Calculated properties

Within LDA + Landauer transport, Mn substituting for Ti at the (113) twin boundary in C54 TiSi2 (1.4 solute atoms per nm², with a the shortest axis and c the longest) (remark: the same calculation in r2SCAN missed its lab check on pure metals' clean boundaries; what a magnetic solute adds depends strongly on the functional; the functionals differ on the solute's moment; may not be converged; its magnetic state is unsure) is found to have a specific resistance of one spin channel alone (spin up) of 3.82 fΩ m² and a specific resistance of one spin channel alone (spin down) of 3.82 fΩ m².
A primary knock-on tellurium atom in Sb2Te3 (tetradymite structure, PKA bonded to 3 Sb, 140-atom supercell at 0 K, r2SCAN+rVV10 lattice constants, recoil direction [-0.48 1 -0.52 -0.01], 46° off the nearest bond direction, impact parameter 0.2 Å to the Te atom 4.3 Å ahead, single trajectory at a PKA energy of 14.3 eV) was studied in r2SCAN molecular dynamics, where its kinetic energy of the struck atom (at 80.54 fs) equals 1.86 eV, its kinetic energy of the struck atom (at 119.08 fs) equals 0.58 eV, its kinetic energy of the struck atom (at 179.17 fs) equals 0.35 eV, its kinetic energy of the struck atom (at 261.67 fs) equals 0.39 eV, its kinetic energy of the struck atom (at 396.67 fs) equals 0.23 eV and its kinetic energy of the struck atom (at 591.67 fs) equals 0.14 eV.
Within DFT (r2SCAN), Re_i in Ta2C (P-3m1) is found to have a Bader charge of Re of -1.69 e, a magnetic moment of Re of 0 μB, a relaxation volume of 23.4 Å³, a shortest Re-Ta distance of 2.43 Å and a shortest Re-C distance of 2.43 Å.
A C atom (in C5H13O2Si; bonded to 2 H and 2 C) of reacted Si(nPr)(OMe)3 (split into C5H13O2Si (on W) and CH3O (on W)) on clean W(110) (surface concentration Γ = 0.67 nm⁻²) was studied in PBEsol ΔSCF on r2SCAN+rVV10 geometries (remark: not checked against measurements; other products may be lower; a charge-transfer final state, so the main line may lie higher), where its core-level C 1s binding-energy shift (relative to C bonded to 2 H and 2 C in gaseous Si(nPr)(OMe)3, after adding the adsorbate-free surface's work function) equals -0.72 eV.
Within optB88-vdW//rev-vdW-DF2, the reaction HBr* → Br* + H* on Si-terminated Mo3Si(110) precovered with 7.4 Br per nm² (1.35 nm² cell) (remark: the same calculation in rev-vdW-DF2 missed its lab check on clean surfaces' barriers; the layer rearranges into a higher form than its reference, and a lower one may exist; it binds differently on the clean surface) is found to have an energy of the transition state less that on the clean surface, both relative to the gas of 1.19 eV.
The reaction O-H* + Sn(iPr)(NMe2)3 → O-Sn(iPr)(NMe2)2* + HNMe2 (first ligand exchange) on α-Al2O3(0001) bearing 15.3 bridging OH per nm² (hydroxylated) (1.37 nm² supercell) was studied in r2SCAN+rVV10 (remark: this method missed its lab check on barriers; includes a rearrangement after desorption; the saddle may be that of another motion), where its overall barrier (largest rise from any state to a later one, desorption included) equals 0.71 eV.
Within DFT (r2SCAN), Li_i in rhombohedral YOF is found to have a Bader charge of the Li atom (defect charge +1) of 0.91 e.
The S_O–H_i pair in monoclinic HfO2 (P21/c) (O site surrounded by 3 Hf atoms averaging 2.08 Å away, m_tot(q = 0) = 1 μB, m_tot(q = -1) = 0 μB) was studied in DFT (r2SCAN) (remark: one charge is never the lowest (negative U); such barriers missed their lab check, and real ones can be far lower), where its classical capture barrier from the configuration-coordinate curves (electron capture at charge 0) equals 0.09 eV and its Marcus capture barrier (electron capture at charge 0) equals 0.15 eV.
Within PBE0-D3(BJ)//ωB97X-D3(BJ), the product complex for the gas-phase ligand-exchange reaction Co(CH2CHCH2)(CO)3 + SiH(CH3)3 → CoH(CO)3 + Si(CH2CHCH2)(CH3)3 (spin-zero state) (remark: not checked against measurements) is found to have an enthalpy at 298 K relative to the separated reactants of -33.1 kJ/mol.
Within RPBE//rev-vdW-DF2, adsorbed COOH → adsorbed CO2 + adsorbed H on η2-CuAl(001) with Al/Cu termination, lattice axes labelled so that b < c < a is found to have an activation barrier from the adsorbed reactant of 1.20 eV.
Within r2SCAN molecular dynamics, the recoil ejection of SiH3 from the surface of H-terminated Si(110) with an additional 9.6 H per nm² (1.25 nm² cell, 0 K, one simulation of a 8.292 eV kick along the outward normal to the whole SiH3 unit, which is anchored by 1 Si-Si bond and whose Si sits 2.44 Å below the top atom) is found to have a rise of the SiH3 (at 118.01 fs) of 6.53 Å and a rise of the SiH3 (at 131.8 fs) of 7.02 Å.
Within LAK on r2SCAN geometries, a Zn atom (bonded to 4 O; 3.93 Å from the defect) at an O vacancy holding one H (charge +1; as H on metal; the missing O was bonded to 1 Ga and 2 Zn; nearest metals Zn at 1.6 Å, Zn at 1.9 Å, Ga at 2.8 Å, Ga at 3.2 Å and Ga at 3.4 Å) in amorphous GaZnO_x (Ga/Zn = 1/1) (remark: such values missed their lab check; a learned potential made the glass; includes a lasting rearrangement of the glass) is found to have a quadrupole coupling C_Q of ⁶⁷Zn of 24.8 MHz.
Within harmonic transition-state theory on optB88-vdW//rev-vdW-DF2, decomposition of SiH2Cl2* to SiHCl2* + H* on Ru/Si-terminated RuSi(110) in the CsCl structure type, preloaded with 12.3 O/nm² (surface cell area 0.97 nm²) (remark: the same calculation in rev-vdW-DF2 missed its lab check on clean surfaces' barriers; the layer has a lower arrangement that the search missed; the surface itself rearranges; the search may have missed a lower arrangement of the layer; may include a further rebuilding of the surface; any barrier to entering the layer is left out; no saddle, and the path may rise further) is found to have a log10 of the reaction probability per collision from the gas (300 °C, if the layer doesn't block it) of -5.1.
Within PBEsol ΔSCF on r2SCAN+rVV10 geometries, a C atom (in C4H10AlO; bonded to H, O and 2 C) of reacted AlMe2(OiPr) (split into C4H10AlClO (with Cl from the slab, with no bond to the surface) and CH3 (on Ge)) on Cl:Si0.5Ge0.5(100)-(2×1) with both atoms of every dimer singly Cl-terminated (surface concentration Γ = 0.82 nm⁻²) (remark: not checked against measurements; one random arrangement of the alloy; other products may be lower) is found to have a core-level C 1s binding-energy shift (relative to C bonded to H, O and 2 C in gaseous AlMe2(OiPr)) of -0.72 eV.
The As_N–N_i pair in GaN (spin-polarized, total moment 1 μB at charge state 0 and 0 μB at charge state -1) was studied in DFT (r2SCAN) (remark: the pair isn't bound at some charges; such energies were too low in their lab check), where its vertical photoionization energy (electron release from charge -1) equals 0.69 eV and its vertical emission energy if radiative (hole capture at charge -1) equals 1.67 eV.
Within r2SCAN+rVV10//rev-vdW-DF2, Si2H6 adsorbed on a MnP-type RhSi(011) slab (axes b < a < c), Si-terminated and precovered with 8.8 Cl per nm² (surface cell area 1.58 nm²) (remark: the same calculation in rev-vdW-DF2 missed its lab check on clean surfaces; an adsorbed state may be short-lived; it binds differently on the clean surface) is found to have a change in adsorption energy from the clean surface (positive if weaker) of 0.72 eV.
The As_Si–Si_C pair in 4H-SiC (P63mc) (4H polytype, charge -1, on the C site with 4 Si at 1.88 to 1.90 Å and the Si site with 4 C at 1.88 to 1.89 Å, atom: Si with 3 Si at 2.17 to 2.19 Å and 1 As at 2.23 Å, part of the defect) was studied in PBEsol ΔSCF on r2SCAN geometries (remark: such values missed their lab check; the frozen core may make Si's shifts 10 to 20% too large), where its core-level Si 2p binding-energy shift (relative to the mean over Si's sites in the perfect crystal) equals -2.56 eV.
Within r2SCAN+rVV10 on rev-vdW-DF2 geometries, an ordered monolayer of the thiol C7H8S (R-SH → RS* + H*, R = benzyl, H* on a surface anion) on uncoated rutile-phase TiO2(110) (areal density 3.49 nm⁻², 2-molecule supercell) (remark: not checked against measurements; sensitive to the slab's thickness; protons moved, so the layer isn't quite the equation's product) is found to have a reaction energy per molecule (from the uncoated surface and the gas, negative if favourable) of -1.40 eV.
Within DFT (r2SCAN), interstitial C atom in the vicinity of the a-Al2O3/a-InGaZn4O7 interface (3.5 Å into the amorphous InGaZn4O7 from interface 2, bonded to 3 O at charge +4, bonded to 1 In + 2 O at charge +2) (remark: one site in one model; one charge is only metastable; the glass itself may hold the carrier; includes a wider rearrangement of the stack; not converged with the cell's size; the same calculation in HSE06 missed its lab check) is found to have a transition level above valence band of amorphous InGaZn4O7 (+4/+3) of 2.06 eV.
Within hybrid DFT (HSE06), interstitial O near the orthorhombic Hf0.5Zr0.5O2(100)/amorphous Al2O3 interface (4.1 Å inside a-Al2O3 from interface 1, Al coordination number 3 (q = 0) and 3 (q = -2)) (remark: one site in one model; a metastable level; its depth differs with its charge; this method missed its lab check) is found to have a transition level above valence band of orthorhombic Hf0.5Zr0.5O2 (-1/-2) of 1.70 eV, a transition level below conduction band of orthorhombic Hf0.5Zr0.5O2 (-1/-2) of 3.87 eV, a transition level above valence band of amorphous Al2O3 (-1/-2) of 1.21 eV and a transition level below conduction band of amorphous Al2O3 (-1/-2) of 4.22 eV.
Within LAK on r2SCAN geometries, an O atom (neighbours Ga at 1.87 Å (which has 4 O), Zn at 1.95 Å (4 O), In at 2.07 Å (4 O); 3.2 Å from the defect) at an O vacancy (charge +2; the missing O was bonded to 1 In and 2 Ga; nearest metals In at 1.9 Å, Ga at 2.2 Å, Ga at 2.7 Å, Ga at 3.4 Å and Ga at 3.5 Å) in a-InGaZnO (In:Ga:Zn = 3:2:1) (remark: such values missed their lab check; a learned potential made the glass; includes a lasting rearrangement of the glass; the sign means little, as η is near 1) is found to have a quadrupole coupling C_Q of ¹⁷O of -3.96 MHz and a field-gradient asymmetry η of 1.
An unsupported nanowire of diameter 0.93 nm with its axis along [001], made of PdSi (Pnma) (modeled as a periodic Pd14Si14 cell of 28 atoms) was studied in PBEsol on rescaled r2SCAN geometries (remark: this method missed its lab check on elements' work functions; partly reconstructed from the ideal cut), where its work function equals 4.48 eV.
Within TASK, O interstitial near the Si2N2O–Si(001) interface (2.6 Å inside a-Si2N2O from interface 2, Si coordination number 3 (q = 0) and 3 (q = -2)) (remark: one site in one model; shallow levels aren't counted) is found to have a stable charge across the gap of Si of 0.00 e.
An H atom (of a hydroxyl; nearest O at 0.971 and 1.90 Å; its O has Ga at 1.99 Å (which has 5 O), In at 2.29 Å (6 O)) at interstitial H (charge -1; as a hydroxyl; nearest metals Ga at 2.4 Å, In at 2.5 Å, In at 2.6 Å, Ga at 3.1 Å and In at 3.2 Å) in amorphous InGaO_x (In/Ga = 1/1) was studied in HSE06 on r2SCAN geometries (remark: such values missed their lab check, which had only other elements; a learned potential made the glass; metals trap two of the electrons, and in HSE06 such forms are almost never as stable as charge +1; includes a lasting rearrangement of the glass), where its quadrupole coupling C_Q of ²H equals 0.277 MHz and its field-gradient asymmetry η equals 0.02.